Calculated properties

A surface Al atom (bonded to 6 Ru and 3 Al, and to 2 C and Ru of the adsorbate; 0.1 Å below the adsorbate-free surface's top heavy atom) beside intact adsorbed tricarbonyl(2,3-dimethylbutadiene)ruthenium on clean (110) surface of RuAl (adsorption density 1.00 nm⁻²) was studied in r2SCAN+rVV10 (remark: at best metastable, as a reacted form is lower), where its shortest Al–Ru bond equals 2.47 Å, its largest bond length d(Al–Ru) equals 2.66 Å, its lower end of the Al–Al bond-length range equals 2.89 Å, its length of the longest aluminum–aluminum bond equals 2.93 Å, its shortest Al–C bond length to the adsorbate equals 2.23 Å and its d$_{max}$(Al–C) to the adsorbate equals 2.34 Å.